Computed values

Mg4IrAg2 (R-3m); DFT (r2SCAN); field gradient Vzz (Ir) -5.20 ×10²¹ V/m²; field gradient's asymmetry (Ir) 0.00; quadrupole coupling size (Ir) 103 MHz; highest NQR line (Ir) 51.3 MHz